DFT results

- adlayer of Cp on Mo(110), supercell area of 1.75 nm²: rev-vdW-DF2 (remark: not checked against measurements; a forced packing, past saturation) mean formation energy per adsorbate (4.6 per nm², against CH4(g) and H2(g)) 4.59 eV
- W in Im3̄m, B at a vacancy trap site, boron with 5 W in its first coordination shell: DFT (r2SCAN) vibrational energy ħω of B in the fixed host (lowest of three modes) 40 meV, vibrational energy ħω of B in the fixed host (middle of three modes) 44 meV, vibrational energy ħω of B in the fixed host (highest of three modes) 44 meV